First-principles data

Within GGA-PBEsol, C atom adsorption on the (0001) surface of Ru (P63/mmc) (unreconstructed vicinal (01-19) surface with alternating A and B steps, mean terrace width 10.5 Å, C in an hcp site at the close-packed B step (triangular microfacet), bound to 1 step-edge and 2 terrace Ru atoms, one C per 8.1 Å of step length) is found to have a height above the unrelaxed step edge of 0.97 Å, an offset from the unrelaxed step edge towards the lower terrace of -1.53 Å and a shortest C-Ru distance of 1.89 Å.

Aniline adsorbed on Si(100)-(2×1), with one Cl on each dimer atom (1.18 nm² cell, gas at 10 Pa) was studied in transition-state theory on optB88-vdW//r2SCAN+rVV10 (remark: not checked against measurements), where its log10 of the equilibrium fractional coverage by the intact molecule, ignoring reactions (250 °C) equals -8.2.

the reaction TaOCl(g) → TaO(g) + Cl(g) was studied in B2GP-PLYP-D3(BJ)//ωB97X-D3(BJ) (remark: not checked against measurements; a ground state's spin is unsure; lacks the spin-orbit correction), where its bond dissociation energy at 0 K equals 4.49 eV.

Within HSE06, monoclinic (P21/c) HfO2 with Al on 6.25% of the cation sites, Ce on 3.12% of the cation sites and compensating vacancies on 1.56% of the O sites (stress-free, one quasi-random Hf29Al2CeO63 cell) is found to have a mean static permittivity (at fixed strain) of 17.8, a lowest principal static permittivity (at fixed strain) of 15.5, a middle principal static permittivity (at fixed strain) of 18.9 and a highest principal static permittivity (at fixed strain) of 19.2.

Within r²SCAN, V(O) in monoclinic O2Zr (P21/c) (at the O site with 4 Zr neighbors (average distance 2.21 Å), spin moment 0 μB in the 0 charge state and 1 μB in the -1 charge state) (remark: from an extrapolated curve; such barriers missed their lab check, and real ones can be far lower) is found to have a classical capture barrier from the configuration-coordinate curves (electron capture at charge 0) of 0.13 eV and a Marcus capture barrier (electron capture at charge 0) of 0.14 eV.

Within RPBE, Ir-vacancy-assisted migration of Ir-site Si in fcc Ir (Fm-3m) (path: the lowest for long-range travel) (remark: the same calculation in PBEsol missed its lab check) is found to have a migration volume (positive if pressure raises the barrier) of 3.0 Å³, a slope of the migration barrier with tensile biaxial strain in the (111) plane (minimum over orientations) of -149 meV/%, a slope of the migration barrier with tensile biaxial strain in the (111) plane (maximum over orientations) of -12 meV/%, a slope of the migration barrier with tensile strain under uniaxial stress along [100] (minimum over orientations) of -99 meV/% and a slope of the migration barrier with tensile strain under uniaxial stress along [100] (maximum over orientations) of 7 meV/%.

Within HSE06 on r2SCAN geometries, zirconium-doped R3m InGaZnO4 with a dopant concentration of 1.4×10²¹ cm⁻³ (11.1% of the zinc sites) (non-SOC calculation, crystal with distinct Ga and Zn layers, ordered array of charge-neutral dopants, undoped lattice constants from r2SCAN) (remark: not checked against measurements) is found to have a number of free electrons per dopant of 2 and a calculated band gap of the undoped host of 2.995 eV.

The exchange of a solute Ti atom with a neighboring Nb vacancy in Nb (Im-3m) (d = 2.86 Å, Δ(x, y, z) = (0.5, 0.5, 0.5) in fractional coordinates) was studied in r2SCAN + a wind-force scattering model (remark: this method missed its lab check; its sign is often wrong in transition metals), where its electron-wind coefficient K, the wind's effective charge times the resistivity (negative if pushed along the electron flow) (current along the jump) equals 66 μΩ cm.